Computed values

* Ga2CaBaSi2 (P6_3/mmc, #194): DFT (r2SCAN) average interband dielectric loss factor ε″ over the 800–2500 nm band 13
* Bi8AuPt3 (R-3, #148): r²SCAN+rVV10 average interband dielectric loss factor ε″ over the 800–2500 nm band 47
* IrCeGe (Pnma, #62): DFT (r2SCAN) average interband dielectric loss factor ε″ over the 800–2500 nm band 37
* Sc2SbSe (Pnma, #62): DFT (r2SCAN) average interband dielectric loss factor ε″ over the 800–2500 nm band 16
* Ba2In2Ge2As (C2/m): DFT (r2SCAN) average interband dielectric loss factor ε″ over the 800–2500 nm band 12
* Al4Ni2HfY (Amm2, #38): DFT (r2SCAN) average interband dielectric loss factor ε″ over the 800–2500 nm band 29
* AlGa2Pd8 (Immm, #71): DFT (r2SCAN) average interband dielectric loss factor ε″ over the 800–2500 nm band 40
* Al2CuNi3Zr2 (P3m1, #156): DFT (r2SCAN) average interband dielectric loss factor ε″ over the 800–2500 nm band 26
* SnCu4Y2Ge3 (P-4m2, #115): DFT (r2SCAN) average interband dielectric loss factor ε″ over the 800–2500 nm band 23
* HfTi2AuC (P4/mmm): DFT (r2SCAN) average interband dielectric loss factor ε″ over the 800–2500 nm band 18
* Ag3Te (I4/mmm, #139): DFT (r2SCAN) average interband dielectric loss factor ε″ over the 800–2500 nm band 17
* Ga2Rh5P (Pbam, #55): DFT (r2SCAN) average interband dielectric loss factor ε″ over the 800–2500 nm band 40
* FeAl2 (Cmcm): DFT (r2SCAN) average interband dielectric loss factor ε″ over the 800–2500 nm band 18
* Rh2Ta (C2/m, #12): DFT (r2SCAN) average interband dielectric loss factor ε″ over the 800–2500 nm band 41
* V6HfGe6 (P6/mmm, #191): DFT (r2SCAN) average interband dielectric loss factor ε″ over the 800–2500 nm band 42
* Pt2YSr (Pmn2_1, #31): DFT (r2SCAN) average interband dielectric loss factor ε″ over the 800–2500 nm band 22
* AuPt2Ba2 (Immm, #71): DFT (r2SCAN) average interband dielectric loss factor ε″ over the 800–2500 nm band 18
* InZnHf2 (P4/mmm, #123): DFT (r2SCAN) average interband dielectric loss factor ε″ over the 800–2500 nm band 29
* Ga2YLa (Fm-3m, #225): DFT (r2SCAN) average interband dielectric loss factor ε″ over the 800–2500 nm band 30
* CuIrGe4 (I4/mcm, #140): DFT (r2SCAN) average interband dielectric loss factor ε″ over the 800–2500 nm band 31
* GaIn2Ir2NiTi3 (Amm2, #38): DFT (r2SCAN) average interband dielectric loss factor ε″ over the 800–2500 nm band 30
* In3IrSc3Ge2 (P-62m, #189): DFT (r2SCAN) average interband dielectric loss factor ε″ over the 800–2500 nm band 13
* GaMnHf2 (P4/mmm, #123): DFT (r2SCAN) average interband dielectric loss factor ε″ over the 800–2500 nm band 18
* Au6PtHf2 (C2/m, #12): DFT (r2SCAN) average interband dielectric loss factor ε″ over the 800–2500 nm band 30
* Sn3Zr10Sb3 (P-62m, #189): DFT (r2SCAN) average interband dielectric loss factor ε″ over the 800–2500 nm band 32
* PdCuAu5 (Cmmm): DFT (r2SCAN) average interband dielectric loss factor ε″ over the 800–2500 nm band 23
* ZnAg4Ba5 (P4/mmm, #123): DFT (r2SCAN) average interband dielectric loss factor ε″ over the 800–2500 nm band 9.3
* WNb2S6 (C2/m, #12): r²SCAN+rVV10 average interband dielectric loss factor ε″ over the 800–2500 nm band 9.1
* Ru2AlP (P4/mmm): DFT (r2SCAN) average interband dielectric loss factor ε″ over the 800–2500 nm band 9.8
* HfSc2Te4 (C2/m, #12): r²SCAN+rVV10 average interband dielectric loss factor ε″ over the 800–2500 nm band 18
* SnZn2PtRh4 (P4/mmm, #123): DFT (r2SCAN) average interband dielectric loss factor ε″ over the 800–2500 nm band 47
* Zn2Ca2Ge3 (Cmcm, #63): DFT (r2SCAN) average interband dielectric loss factor ε″ over the 800–2500 nm band 21